Task: estimate the rev-vdW-DF2 result for a 4-layer stack of BN in Ab Bc Ca Ab stacking (sites lettered from the bottom, anions in capitals, doped by two symmetric gates, carriers at 300 K, atoms held fixed) (remark: not checked against measurements).
Answer: share of the carriers on layer 3 from the bottom with 1×10¹³ holes per cm² 0.03, share of the carriers on layer 4 from the bottom with 1×10¹³ holes per cm² 0.01, share of the carriers on layer 1 from the bottom with 0.3×10¹³ holes per cm² 0.90, share of the carriers on layer 2 from the bottom with 0.3×10¹³ holes per cm² 0.09, share of the carriers on layer 3 from the bottom with 0.3×10¹³ holes per cm² 0.01 and share of the carriers on layer 4 from the bottom with 0.3×10¹³ holes per cm² 0.00

Q: What does rev-vdW-DF2 give for a 4-layer stack of MoSe2 in AbA BcB AbA BcB stacking (sites lettered from the bottom, anions in capitals, doped by two symmetric gates, carriers at 300 K, atoms held fixed) (remark: not checked against measurements)?
A: The share of the carriers on layer 3 from the bottom with 1×10¹³ holes per cm² is 0.35, the share of the carriers on layer 4 from the bottom with 1×10¹³ holes per cm² is 0.12, the share of the carriers on layer 1 from the bottom with 0.3×10¹³ holes per cm² is 0.11, the share of the carriers on layer 2 from the bottom with 0.3×10¹³ holes per cm² is 0.44, the share of the carriers on layer 3 from the bottom with 0.3×10¹³ holes per cm² is 0.35 and the share of the carriers on layer 4 from the bottom with 0.3×10¹³ holes per cm² is 0.10.